Within PET-MAD-S 1.6+D3(BJ) (machine-learned potential), B2SbP (space group P-4m2) is found to have a formation energy referenced to the F-43m phases of BP and BSb of 144.4 meV/atom.